[r²SCAN] HfSiO4 [I41/amd], Mn on Si's site: Mn local moment for q = +1 (PAW sphere) = 1.67 μB, Mn local moment for q = 0 (PAW sphere) = 2.65 μB, Mn local moment for q = -1 (PAW sphere) = 3.49 μB, Mn local moment for q = -2 (PAW sphere) = 4.28 μB
[r²SCAN] Al7BN8 [No. 8], interstitial manganese, atomically ordered alloy (remark: a lower state may be missing): Mn local moment for q = +3 (PAW sphere) = 3.48 μB, Mn local moment for q = +2 (PAW sphere) = 4.15 μB, Mn local moment for q = +1 (PAW sphere) = 3.49 μB, Mn local moment for q = -1 (PAW sphere) = 2.54 μB